amorphous Ge14Sb10As6Te70 / r2SCAN meta-GGA (remark: a learned potential made the glass) / static dielectric constant: 30.765